When the reaction [C7H7N]H* + Hf(NMe2)4 → [C7H7N]Hf(NMe2)3* + HNMe2 (Hf(NMe2)4 = tetrakis(dimethylamido)hafnium) at a full inhibitor layer of p-toluidine (bound by toluidine + OH* → C7H8N* + H2O; 4.2 per nm²) on amorphous HfO2 with 6.7 OH per nm² (1.19 nm² cell, gas at 10 Pa) is calculated with transition-state theory on ωB97M-V//r²SCAN+rVV10 (remark: not checked against measurements; from a constrained structure, not a true saddle; one patch of a glass that a learned potential made; with estimated vibrations), the log10(k/s⁻¹) from the adsorbed state at 250 °C is -35.1.
We ran transition-state theory on optB88-vdW//r²SCAN+rVV10 on the reaction Ru(chd)(CO)2* + H2 → Ru(chd)(CO)(H2)* + CO on hydroxylated monoclinic ZrO2(-111), with 4.5 bridging OH per nm², carrying the product of Ru(chd)(CO)3 → Ru(chd)(CO)2* + CO (1.33 nm² surface unit cell, gas-phase pressure of 10 Pa) (remark: not checked against measurements) and found that its log10(k/s⁻¹) from the adsorbed state at 250 °C is -0.7.
We ran transition-state theory on optB88-vdW//r²SCAN+rVV10 on the reaction [C4H9S]* + InCp → C5H5* + [C4H9S]In (InCp = (cyclopentadienyl)indium) at a full inhibitor layer of butanethiol (bound by BuSH → C4H9S* + ½ H2; 5.9 per nm²), less one molecule per cell, on bare (110) face of molybdenum (1.54 nm² surface unit cell, gas-phase pressure of 10 Pa) (remark: not checked against measurements; from a constrained structure, not a true saddle; with estimated vibrations) and found that its log10(k/s⁻¹) from the adsorbed state at 250 °C is 6.6.
We ran transition-state theory on optB88-vdW//r²SCAN+rVV10 on the reaction Mo(PhEt)(PhEt·H)* + H2 → MoH(PhEt)(PhEt·H)* + H* (with that H on an atom that held the fragment) on amorphous TiO₂ carrying chemisorbed O-Mo(PhEt)(PhEt·H)* (from Mo(PhEt)2 + O-H*, H added to one PhEt), 4.1 OH per nm² (1.46 nm² surface unit cell, gas-phase pressure of 10 Pa) (remark: not checked against measurements; a lower path may exist; one patch of a glass that a learned potential made; the precursor's own reaction is doubtful; with estimated vibrations) and found that its log10(k/s⁻¹) from the adsorbed state at 250 °C is -1.9.
We ran transition-state theory on rev-vdW-DF2//r²SCAN+rVV10 on the reaction O-H* + HfCl4 → O-HfCl3* + HCl at a full inhibitor layer of benzoic acid (bound by PhCOOH + OH* → C7H5O2* + H2O; 3.4 per nm²) on amorphous SiO₂ with 4.1×10¹⁴ OH/cm² (1.45 nm² surface unit cell, gas-phase pressure of 10 Pa) (remark: not checked against measurements; one patch of a glass that a learned potential made; the slab has a lower form; with estimated vibrations) and found that its log10(k/s⁻¹) from the adsorbed state at 250 °C is -5.0.
We ran transition-state theory on optB88-vdW//r²SCAN+rVV10 on the reaction [C4H9S]* + Si(OH)(OtBu)3 → OH* + [C4H9S]Si(OtBu)3 (Si(OH)(OtBu)3 = tris(tert-butoxy)(hydroxy)silane) at a full inhibitor layer of butanethiol (bound by BuSH → C4H9S* + ½ H2; 6.1 per nm²) on bare Cu(111) (1.48 nm² cell, gas at 10 Pa) (remark: not checked against measurements; a surface atom is drawn up, over an unknown barrier; an inhibitor lifts off the surface, over an unknown barrier; from a constrained structure, not a true saddle; with estimated vibrations) and found that its log10(k/s⁻¹) from the adsorbed state at 250 °C is -26.7.
We ran transition-state theory on rev-vdW-DF2//r²SCAN+rVV10 on the reaction HfCl4 → HfCl3* + Cl* at a full inhibitor layer of CF3COOH (bound by CF3COOH → C2O2F3* + ½ H2; 6.3 per nm²), less one molecule per cell, on bare (0001) face of ruthenium (1.57 nm² surface unit cell, gas-phase pressure of 10 Pa) (remark: not checked against measurements; from a constrained structure, not a true saddle; includes a rearrangement of the surface; the inhibitors move aside, over an unknown barrier; the top may be a constrained point on the way into the layer; with estimated vibrations) and found that its log10(k/s⁻¹) from the adsorbed state at 250 °C is 1.7.
We ran transition-state theory on rev-vdW-DF2//r²SCAN+rVV10 on the reaction [C6H5N]H* + Y(MeCp)3 → [C6H5N]Y(MeCp)2* + MeCpH (Y(MeCp)3 = tris(methylcyclopentadienyl)yttrium) at a full inhibitor layer of aniline (bound by aniline → C6H6N* + ½ H2; 2.7 per nm²) on bare W(110) (1.48 nm² cell, gas at 10 Pa) (remark: not checked against measurements; with estimated vibrations) and found that its log10(k/s⁻¹) from the adsorbed state at 250 °C is -3.9.
We ran transition-state theory on rev-vdW-DF2//r²SCAN+rVV10 on the reaction [C5H7O2]* + RuCpEt(CO)2 → [C5H7O2]Ru(C5H5)Et(CO)* + CO (RuCpEt(CO)2 = dicarbonyl(cyclopentadienyl)(ethyl)ruthenium) at a full inhibitor layer of acetylacetone (enol) (bound by Hacac → C5H7O2* + ½ H2; 3.4 per nm²), less one molecule per cell, on bare (100) face of TiN (1.78 nm² surface unit cell, gas-phase pressure of 10 Pa) (remark: not checked against measurements; from a constrained structure, not a true saddle; its electronic state is in doubt; other bonds change too; with estimated vibrations) and found that its log10(k/s⁻¹) from the adsorbed state at 250 °C is -19.0.
We ran transition-state theory on ωB97M-V//r²SCAN+rVV10 on the reaction O-H* + HfCp(NMe2)3 → O-Hf(C5H5)(NMe2)2* + HNMe2 (HfCp(NMe2)3 = (cyclopentadienyl)tris(dimethylamido)hafnium) on OH- and H-passivated Si(100)-(2×1) with one of each on every dimer and the OH groups lined up on a single side of the row (1.18 nm² surface unit cell, gas-phase pressure of 10 Pa) (remark: r2SCAN+rVV10 missed its lab check on sticking probabilities) and found that its log10(k/s⁻¹) from the adsorbed state at 250 °C is 13.0, its log10(k_rev/s⁻¹) at 250 °C is 5.5 and its decadic logarithm of the reaction probability per incident molecule at 250 °C is 0.0.
We ran transition-state theory on rev-vdW-DF2//r²SCAN+rVV10 on the reaction O-H* + MoF6 → O-MoF5* + HF at a full inhibitor layer of butylphosphonic acid (bound by BuPO3H2 + OH* → PC4H10O3* + H2O; 5.4 per nm²) on amorphous Al2O3 with 7.2 OH per nm² (1.11 nm² cell, gas at 10 Pa) (remark: not checked against measurements; from a constrained structure, not a true saddle; one patch of a glass that a learned potential made; the reference layer relaxed to a lower form; the slab has a lower form; with estimated vibrations) and found that its log10(k/s⁻¹) from the adsorbed state at 400 °C is -29.5.
We ran transition-state theory on ωB97M-V//r²SCAN+rVV10 on the reaction N-H* + RuCp2 → N-Ru(C5H5)* + CpH (RuCp2 = bis(cyclopentadienyl)ruthenium) on a-Si₂N₂O (NH₂: 1.7 nm⁻², OH: 3.4 nm⁻², NH: 3.4 nm⁻²) (1.18 nm² surface unit cell, gas-phase pressure of 10 Pa) (remark: r2SCAN+rVV10 missed its lab check on sticking probabilities; its edge-sharing tetrahedra may be unusually reactive; one patch of a glass that a learned potential made; the slab has a lower form; with estimated vibrations) and found that its log10(k/s⁻¹) from the adsorbed state at 250 °C is -13.3.
When the reaction Hf(NMe2)4 → Hf(NMe2)3* + NMe2* (Hf(NMe2)4 = tetrakis(dimethylamido)hafnium) at a full inhibitor layer of aniline (bound by aniline → C6H6N* + H*; 2.7 per nm²) on clean NiSi(010) (Pnma setting, b the shortest axis) (1.13 nm² surface unit cell, gas-phase pressure of 10 Pa) is calculated with transition-state theory on optB88-vdW//r²SCAN+rVV10 (remark: not checked against measurements; from a constrained structure, not a true saddle; the slab has a lower form; with estimated vibrations), the log10(k/s⁻¹) from the adsorbed state at 250 °C is -18.8.
We ran transition-state theory on optB88-vdW//r²SCAN+rVV10 on the reaction O-H* + Hf(MeCp)2Me2 → O-Hf(MeCp)Me2* + MeCpH (Hf(MeCp)2Me2 = dimethylbis(methylcyclopentadienyl)hafnium) on native oxide of molybdenum, modeled as amorphous MoO₃ with 4.1 OH per nm² (1.46 nm² surface unit cell, gas-phase pressure of 10 Pa) (remark: r2SCAN+rVV10 missed its lab check on sticking probabilities; an upper limit; from a constrained structure, not a true saddle; one patch of a glass that a learned potential made; with estimated vibrations) and found that its log10(k/s⁻¹) from the adsorbed state at 250 °C is 4.7.
When the reaction [C5H4N]* + MoCl5 → Cl* + [C5H4N]MoCl4* at a full inhibitor layer of pyridine (bound by pyridine → C5H4N* + ½ H2; 4.2 per nm²) on bare (111) face of platinum (1.67 nm² surface unit cell, gas-phase pressure of 10 Pa) is calculated with transition-state theory on rev-vdW-DF2//r²SCAN+rVV10 (remark: not checked against measurements; each molecule is taken to wait as the bound ion; from a constrained structure, not a true saddle; the adsorbed precursor is ionized, so this holds only at about one per cell; with estimated vibrations), the log10(k/s⁻¹) from the adsorbed state at 400 °C is -0.7.
We ran transition-state theory on rev-vdW-DF2//r²SCAN+rVV10 on the reaction MoO2Cl2 → MoO2Cl* + Cl* at a full inhibitor layer of butanethiol (bound by BuSH + OH* → C4H9S* + H2O; 5.8 per nm²) on (0001)-oriented hexagonal La₂O₃ with a hydroxyl-terminated surface carrying 10.0 OH sites per nm² (1.20 nm² surface unit cell, gas-phase pressure of 10 Pa) (remark: not checked against measurements; from a constrained structure, not a true saddle; the slab has a lower form; the surface has many forms, and lower ones may exist; with estimated vibrations) and found that its log10(k/s⁻¹) from the adsorbed state at 400 °C is -1.0.
When the reaction O-H* + Ru(EtCp)2 → O-Ru(EtCp)* + EtCpH (Ru(EtCp)2 = bis(ethylcyclopentadienyl)ruthenium) at a full inhibitor layer of pyridine (bound by pyridine → pyridine*; 1.9 per nm²), less one molecule per cell, on amorphous RuO₂ film on Ru(0001) bearing 3.8 OH/nm² (model of the native oxide on Ru) (1.57 nm² surface unit cell, gas-phase pressure of 10 Pa) is calculated with transition-state theory on rev-vdW-DF2//r²SCAN+rVV10 (remark: not checked against measurements; its electronic state is in doubt; one patch of a glass that a learned potential made; with estimated vibrations), the log10(k/s⁻¹) from the adsorbed state at 250 °C is -4.6.
When the reaction Hf(MeCp)2Me(OMe) → Hf(MeCp)2(OMe)* + Me* (opening one of the surface's Si-N bonds; Hf(MeCp)2Me(OMe) = methoxo(methyl)bis(methylcyclopentadienyl)hafnium) on F/NH-terminated amorphous Si₃N₄ (4.3 F nm⁻², 4.3 NH nm⁻²) (1.16 nm² surface unit cell, gas-phase pressure of 10 Pa) is calculated with transition-state theory on optB88-vdW//r²SCAN+rVV10 (remark: r2SCAN+rVV10 missed its lab check on sticking probabilities; its edge-sharing tetrahedra may be unusually reactive; one patch of a glass that a learned potential made; the saddle may be that of another motion; the slab has a lower form; with estimated vibrations), the log10(k/s⁻¹) from the adsorbed state at 250 °C is -1.3.
When the reaction O-[C4H12NSi]* + Hf(NMe2)4 → O-Hf(NMe2)3* + [C4H12NSi]NMe2 (Hf(NMe2)4 = tetrakis(dimethylamido)hafnium) at a full inhibitor layer of bis(dimethylamino)dimethylsilane (bound by SiMe2(NMe2)2 + H* → SiC4H12N* + C2H7N; 2.8 per nm²) on native oxide of Co metal (wurtzite CoO(0001) model, 5.7 bridging OH groups per nm²) (1.40 nm² surface unit cell, gas-phase pressure of 10 Pa) is calculated with transition-state theory on HSE06-D3(BJ)//r²SCAN+rVV10 (remark: not checked against measurements; from a constrained structure, not a true saddle; other bonds change too; with estimated vibrations), the log10(k/s⁻¹) from the adsorbed state at 250 °C is -37.6 and the decadic logarithm of the reaction probability per incident molecule at 250 °C is -51.4.
We ran transition-state theory on optB88-vdW//r²SCAN+rVV10 on the reaction RuCp2 → Ru(C5H5)* + C5H5* (RuCp2 = bis(cyclopentadienyl)ruthenium) on bare Ir(111) (1.02 nm² cell, gas at 10 Pa) (remark: r2SCAN+rVV10 missed its lab check on sticking probabilities; crowded by its periodic images; from a constrained structure, not a true saddle; the adsorbed molecule has a nearly broken bond; with estimated vibrations) and found that its log10(k/s⁻¹) from the adsorbed state at 250 °C is -0.6.